Computed values

Formula  Space group  System  Method  Nearest-neighbour Se–O distance, charge state +6 [Å]  Δr(Se) from the lattice site, q = +6 [Å]  Nearest-neighbour Se–O distance, charge state +4 [Å]  Δr(Se) from the lattice site, q = +4 [Å]  Nearest-neighbour Se–O distance, charge state +2 [Å]  Δr(Se) from the lattice site, q = +2 [Å]
Dy2O3 (dysprosium oxide)  Ia-3, no. 206  Se atom occupying an O lattice site (SeO)  DD-RSH-CAM  1.67  2.40  1.74  2.01  1.82  1.37